Simulation summary

ordered Cd1.5Zn1.5P2 [No. 215] / PET-OMat-S (machine-learned potential) / frequency of the lowest Γ-point optical mode (negative values denote imaginary frequencies): 27.81 1/cm
Br2INaSn [No. 123] / PBEsol / frequency of the lowest Γ-point optical mode (negative values denote imaginary frequencies): -61.14 1/cm
MnPt [No. 123] / PBE (remark: not the ground state) / frequency of the lowest Γ-point optical mode (negative values denote imaginary frequencies): 175.0 1/cm
C2HfSi [No. 156] / r2SCAN / frequency of the lowest Γ-point optical mode (negative values denote imaginary frequencies): 36.99 1/cm / mean high-frequency relative permittivity: 10.09 / directionally averaged long-wavelength refractive index: 3.177
S4SnTa [No. 65] / MACE-MPA-0 (machine-learned potential) / frequency of the lowest Γ-point optical mode (negative values denote imaginary frequencies): -52.78 1/cm
Al2Ru [No. 139], at 8 GPa / PBE / frequency of the lowest Γ-point optical mode (negative values denote imaginary frequencies): 268.8 1/cm
TiMoN2 [P-6m2], on the lattice of HfMoN2 / MACE-MPA-0 (machine-learned potential) / frequency of the lowest Γ-point optical mode (negative values denote imaginary frequencies): -137.0 1/cm
MgIn2SbP [P63mc] / MACE-MPA-0 (machine-learned potential) / frequency of the lowest Γ-point optical mode (negative values denote imaginary frequencies): 23.82 1/cm
ordered GaTe0.5Se0.5 [No. 160], -2.25% biaxial strain in the (0001) plane / LDA / frequency of the lowest Γ-point optical mode (negative values denote imaginary frequencies): 50.52 1/cm
HgPbSe2 [No. 166] / MACE-MPA-0 (machine-learned potential) / frequency of the lowest Γ-point optical mode (negative values denote imaginary frequencies): 30.84 1/cm
ZB indium(III) phosphide, +2.4% biaxial strain in the (001) plane / PBEsol / frequency of the lowest Γ-point optical mode (negative values denote imaginary frequencies): 284.2 1/cm
CuIrTi6 [No. 200] / MACE-MPA-0 (machine-learned potential) / frequency of the lowest Γ-point optical mode (negative values denote imaginary frequencies): 84.75 1/cm
Fe2MnNi3Pd2 [No. 25] / PET-OMat-S (machine-learned potential) (remark: not the ground state) / frequency of the lowest Γ-point optical mode (negative values denote imaginary frequencies): 98.45 1/cm
ordered MgSn0.5Ge0.5O3 [No. 146] / MACE-MPA-0 (machine-learned potential) / frequency of the lowest Γ-point optical mode (negative values denote imaginary frequencies): 193.9 1/cm
ordered Mg0.5Hg0.5Se [No. 156], -2.25% uniaxial strain along [1-100] / r2SCAN / frequency of the lowest Γ-point optical mode (negative values denote imaginary frequencies): 32.61 1/cm
Si2TaZr [No. 47] / PET-OMAD-S (machine-learned potential) / frequency of the lowest Γ-point optical mode (negative values denote imaginary frequencies): -97.54 1/cm
α-hafnium / PBEsol / frequency of the lowest Γ-point optical mode (negative values denote imaginary frequencies): 79.75 1/cm
Si5GeP8 [Pm] / PET-OMAD-S (machine-learned potential) / frequency of the lowest Γ-point optical mode (negative values denote imaginary frequencies): -161.5 1/cm
ordered YSc0.5In0.5N2 [No. 8], +1% biaxial strain in the (001) plane / r2SCAN / frequency of the lowest Γ-point optical mode (negative values denote imaginary frequencies): 101.4 1/cm / mean high-frequency relative permittivity: 8.304 / directionally averaged long-wavelength refractive index: 2.882
potassium calcium iodide [No. 127] / PBE / frequency of the lowest Γ-point optical mode (negative values denote imaginary frequencies): -28.28 1/cm
ordered Hg0.5Zn0.5S [No. 156] / LDA / frequency of the lowest Γ-point optical mode (negative values denote imaginary frequencies): 11.35 1/cm
AgAu2Pt [No. 216] / PBEsol / frequency of the lowest Γ-point optical mode (negative values denote imaginary frequencies): 95.10 1/cm
CaF6Sn [No. 148] / PBE (remark: doubtful) / frequency of the lowest Γ-point optical mode (negative values denote imaginary frequencies): 46.11 1/cm
B2NP [No. 160] / RPBE / frequency of the lowest Γ-point optical mode (negative values denote imaginary frequencies): 301.8 1/cm
NiSiTa [No. 216] / PBE / frequency of the lowest Γ-point optical mode (negative values denote imaginary frequencies): 229.0 1/cm
β-N2SZr2, +2.25% shear strain between [1-100] and [11-20] / r2SCAN / frequency of the lowest Γ-point optical mode (negative values denote imaginary frequencies): 68.46 1/cm / mean high-frequency relative permittivity: 8.589 / directionally averaged long-wavelength refractive index: 2.931
Hg2Mg4SSeTe4 [No. 5] / PET-OMat-S (machine-learned potential) / frequency of the lowest Γ-point optical mode (negative values denote imaginary frequencies): 18.29 1/cm
C3Mo2N3Nb4 [No. 156] / MACE-MPA-0 (machine-learned potential) / frequency of the lowest Γ-point optical mode (negative values denote imaginary frequencies): -28.76 1/cm
fluorite-type lutetium dihydride [No. 225], -1% biaxial strain in the (111) plane / PBE / frequency of the lowest Γ-point optical mode (negative values denote imaginary frequencies): 951.5 1/cm
ordered Si0.5Ge0.5 [No. 166], -1.5% biaxial strain in the (11-20) plane, other dimensions held / MACE-MPA-0 (machine-learned potential) / frequency of the lowest Γ-point optical mode (negative values denote imaginary frequencies): 80.89 1/cm
AlBaGeH [No. 156], -0.75% uniaxial strain along [0001] / PBEsol / frequency of the lowest Γ-point optical mode (negative values denote imaginary frequencies): 108.2 1/cm
Janus SnSSe [P3m1], at 1.5 GPa / PBE+D3(BJ) / frequency of the lowest Γ-point optical mode (negative values denote imaginary frequencies): 148.6 1/cm